Simulation summary

- Ru (ruthenium) (P6_3/mmc), (0001) cleavage through a layer of interstitial H, Γ_H = 5.26 nm⁻² (1 per 3 primitive 2D cells), cell charge q = 0, cleaved between atomic planes spaced by 2.13 Å: PBEsol on rescaled r2SCAN geometries segregation energy per H atom from the bulk to the relaxed fracture surface (negative for an embrittler) -0.99 eV, relative change in relaxed work of separation with respect to the pure crystal -13.8 %